At the PBE+U level, K2Mn2Ge2O7 (space group P-31m) shows a cell volume per atom of 13.6 Å³/atom.